Computed values

- CaCuSb [P63/mmc], Cu vacancy: DFT-HSE06 (−1/0) CTL above the VBM 0.00 eV, (−1/0) CTL below the CBM 0.29 eV
- In3AlN4 [Cm], N on Al's site: r2SCAN with HSE06 band edges (+1/+2) CTL above the VBM 1.10 eV, (+1/+2) CTL below the CBM 0.31 eV
- ordered Ga0.25Al1.75O3 [R-3, #148], gallium interstitial (Ga(i)): r2SCAN with HSE06 band edges (+1/+3) CTL above the VBM 4.95 eV, (+1/+3) CTL below the CBM 2.45 eV, (−1/+1) CTL above the VBM 5.67 eV, (−1/+1) CTL below the CBM 1.73 eV
- BiLuO3 [C2/c, #15], nitrogen atom occupying an oxygen lattice site (NO), on the 8f position with (x, y, z) = (0.08, 0.17, 0.08): DFT-HSE06 (+2/+3) CTL above the VBM 1.19 eV, (+2/+3) CTL below the CBM 2.91 eV, (−1/0) CTL above the VBM 1.67 eV, (−1/0) CTL below the CBM 2.43 eV
- O5TaV [P2_1/c, #14], missing tantalum atom (Va(Ta)), on the 4e position, fractional coordinates 0.44, 0.75, 0.8: r2SCAN with HSE06 band edges (remark: further charges may be stable) (−1/+3) CTL above the VBM 1.48 eV, (−1/+3) CTL below the CBM 2.12 eV, (−5/−1) CTL above the VBM 2.36 eV, (−5/−1) CTL below the CBM 1.24 eV
- cubic yttrium(III) oxide, vacancy-calcium pair (VY–CaY): DFT-r2SCAN (remark: Ca_Y–v_Y(-4) may not be converged) (−4/−3) CTL above the VBM 1.49 eV
- cubic spinel AgIn5S8 [F-43m, #216], missing silver atom (VAg): DFT-HSE06 (−1/+3) CTL above the VBM 0.46 eV, (−1/+3) CTL below the CBM 0.49 eV
- O3Sr2Zn [Pnma, #62], strontium interstitial (Sr(i)): DD-RSH-CAM (remark: further charges may be stable) (+1/+2) CTL above the VBM 5.67 eV, (+1/+2) CTL below the CBM 0.11 eV, (0/+1) CTL above the VBM 5.75 eV, (0/+1) CTL below the CBM 0.03 eV
- dicalcium aluminate [Fmmm, #69], aluminum interstitial (Al(i)): r2SCAN with HSE06 band edges (remark: further charges may be stable) (+1/+3) CTL above the VBM 4.35 eV, (+1/+3) CTL below the CBM 0.81 eV
- tin(II) hydrogen phosphate [P2_1/c, #14], fluorine atom occupying an oxygen lattice site (FO), on the 4e position, fractional coordinates 0.49, 0.08, 0.77: r2SCAN+rVV10 with HSE06 band edges (−1/+1) CTL above the VBM 2.22 eV, (−1/+1) CTL below the CBM 2.23 eV
- In3AsP2 [Cc], As vacancy: DFT-HSE06 (remark: further charges may be stable) (−1/+1) CTL above the VBM 0.83 eV, (−1/+1) CTL below the CBM 0.24 eV
- baddeleyite-type hafnium dioxide, hydrogen-carbon pair (H(i)–C(O)): DFT-HSE06 (remark: C_O–H_i(+7) may not be converged; C_O–H_i(+5) may not be converged) (+5/+7) CTL above the VBM 1.35 eV, (+5/+7) CTL below the CBM 4.34 eV